formula  case  method  shortest bond from adsorbate Ru to surface Ru [Å]  shortest bond from adsorbate Cl to surface Ru [Å]  Ru-C bond length within the adsorbate [Å]  C-O bond length within the adsorbate [Å]  Ru-Cl bond length within the adsorbate [Å]
RuCl2(CO)2 on Ru(0001) with 9.8 preadsorbed O atoms per nm²  slab cell with a surface area of 1.02 nm²  rev-vdW-DF2  2.69  2.40  1.86  1.15  2.42